Calculated properties

At the HSE06 level, the point defect Al_Sn in rutile tin(IV) oxide in #136 (charge 0, spin 1/2, about C2v symmetry, nucleus: Sn with 6 O at 2.07 to 2.10 Å, 3.67 Å from the atom with the most spin, mean of 2 alike) (remark: the isotropic part lacks core polarization) shows a smallest-magnitude ¹¹⁹Sn A-tensor principal component of 21.6 MHz, a principal ¹¹⁹Sn hyperfine coupling constant of intermediate magnitude of 22.7 MHz and an A(¹¹⁹Sn) principal value (largest in magnitude) of 23.0 MHz.